First-principles data

SiC (P63mc), interstitial N at the C core of the basal 90° Shockley partial, 4H polytype, Burgers vector 1/3⟨1-100⟩, line along ⟨11-20⟩, glide plane (0001), core structure: glide set, with the double-period reconstruction, one defect per 12.3 Å of line by r²SCAN -> dNN(N), bulk, q = 0 1.38 Å, Lowdin charge of N, bulk defect in charge state 0 -0.73 e, Hirshfeld moment on the N atom in the bulk crystal (q = 0) 0.10 μB, defect-induced volume change upon relaxation in the bulk, charge 0 11.5 Å³